Calculated properties

Task: estimate the HSE06 on r²SCAN+rVV10 geometries result for a bilayer of PtSSe (Se-Pt-S from the bottom) on PtSSe (S-Pt-Se from the bottom) in AbC AcB stacking (sites lettered from the bottom, anions in capitals) (remark: not checked against measurements).
Answer: mean electrostatic potential at the upper layer's atoms minus the lower's 70.9 mV

Q: What does rev-vdW-DF2 with spin-orbit coupling give for an α-In2Se3-like In2S3 homobilayer in AcBbA BcCaB registry (bottom layer tetrahedral side up, top layer tetrahedral side down) (under a vertical pressure of 4 GPa, sites lettered from the bottom, anions in capitals) (remark: not checked against measurements; a layer's own planes slip at some shifts, so it may keep its form only by symmetry)?
A: The mean electrostatic potential at the upper layer's atoms minus the lower's is 25.4 mV.